First-principles data

When orthorhombic GdAg2 (Imma) is calculated with DFT-r2SCAN, the density is 9.28 g/cm³, the energy above competing phases is 6 meV/atom, the cohesive energy is 3.50 eV/atom and the states at Fermi level is 0.58 per eV per atom.